| crystal | space group | case | functional | remark | work function [eV] |
|---|---|---|---|---|---|
| ordered Mg₀.₅Zn₀.₅O | Pmmn | (100) slab, film thickness 4.5 Å | DFT (PBEsol) | - | 4.41 |
| Cu₂Y₂O₅ | C2/m | (100) slab, film thickness 17.2 Å | r2SCAN meta-GGA | - | 4.87 |
| Co₄Fe₂CGe₂ | I4/mmm | (101) slab, film thickness 16.5 Å | DFT (PBEsol) | - | 5.01 |
| TiFe2In | P4/mmm | (110) surface, 6.4 Å film | r2SCAN+SOC | doubtful | 4.48 |
| La6GaSb2 | - | (10-10) film, about 15 Å thick (on the ordered crystal's own axes), with Y for the outermost La | HSE06 hybrid DFT | - | 3.01 |
| RhMnTiGe | F4̄3m | (110) slab, film thickness 10.5 Å | BEEF-vdW | - | 4.56 |
| Ga₃Ti₂ | P4/m | (100) slab, film thickness 21.7 Å | DFT (PBEsol) | - | 4.09 |
| Zn₂Au₂YMg | P3̄m1 | (112̄0) slab, film thickness 6.7 Å | HSE06 hybrid DFT | - | 4.10 |
| NiMg₂O₃ | P3̄m1 | (112̄0) slab, film thickness 8.9 Å | DFT (PBEsol) | - | 3.65 |
| CoTiAs | Pnma | (010) slab, film thickness 3.7 Å | DFT-LDA | - | 4.44 |
| NbTiCN | I4₁md | (110) slab, film thickness 6.1 Å | DFT (PBEsol) | - | 3.77 |
| Ag₃BaSb₂ | C2/m | (110) slab, film thickness 13.2 Å | SCAN+rVV10 | - | 3.53 |
| ReMoS₃Se | P2/m | ultrathin sheet, 1 layer thick | r2SCAN meta-GGA | doubtful | 4.75 |
| GdSi | Pnma | (010) slab, film thickness 7.7 Å | HISS | - | 3.25 |
| GaOsNbMg | F4̄3m | (110) slab, film thickness 11.0 Å | DFT (PBEsol) | - | 4.23 |
| CuNiZr₂ | P2₁/m | (001) slab, film thickness 11.9 Å | DFT (PBEsol) | - | 3.18 |
| L12 Rh₃Sc | - | (111) slab, film thickness 6.7 Å | DFT (PBEsol) | - | 4.50 |
| NiPt₂Fe | - | (100) slab, roughly 9 Å in thickness, outermost Fe sites occupied by Ru | r2SCAN meta-GGA | doubtful | 5.07 |
| ZnNi₄ | I4/m | (110) slab, film thickness 11.7 Å | vdW-DF2 | - | 4.42 |
| ordered MgIn₀.₈Al₀.₂ | P4/mmm | (110) slab, film thickness 4.5 Å | r2SCAN meta-GGA | - | 3.79 |
| NiScMg | P4/mmm | (110) slab, film thickness 6.7 Å | DFT-LDA | - | 3.73 |
| CrCuBaTe₃ | P2₁/m | (010) slab, film thickness 10.5 Å | MS1 | - | 3.93 |
| ZrAuAl2 | Cmcm | (010) surface, 15.3 Å film | rMS-RPBEl | - | 3.58 |
| Pd₄W | R3̄m | (101̄1) slab, film thickness 9.5 Å | HSE06 hybrid DFT | - | 4.66 |
| TaPdF₆ | - | ultrathin sheet | vdW-DF3-opt1 | - | 6.41 |
| Zn₈Ta | I4/mmm | (100) slab, film thickness 4.1 Å | WC | - | 3.79 |
| RhRuTaGe | I4̄m2 | (100) slab, film thickness 4.0 Å | r2SCAN+D3(BJ) | - | 4.37 |
| Co2SnGe | P21/c | (010) surface, 9.4 Å film | DFT-LDA | - | 4.59 |
| CuSr | - | (112̄0) slab, roughly 8 Å in thickness, outermost Cu sites occupied by Li | HSE06 hybrid DFT | - | 2.95 |
| MoTa₇ | I4/mmm | (100) slab, film thickness 4.6 Å | DFT (PBEsol) | - | 4.65 |
| PtIr₈ | I4/mmm | (100) slab, film thickness 12.2 Å | DFT (PBEsol) | - | 5.09 |
| Zn₂ZrMg | Fm3̄m | (110) slab, film thickness 6.9 Å | AM05 | - | 3.69 |